Simulation summary

r2SCAN+U predicts that K3CrO4 (space group No. 62) has a mass per unit volume of 2.85 g/cc and an E_compound − E_competing phases of -47 meV/atom.
DFT-r2SCAN predicts that Li2CoSi3 (space group P-6m2) has an E_form of -0.17 eV per atom.
DFT-r2SCAN predicts that Li3Ti4O9 (space group P1) (no spin) has a volume of 10.3 Å³/atom.
DFT-HSE06 predicts that Ba2TiPoO6 (space group R3m) has a net magnetization of 0.00 μB per atom.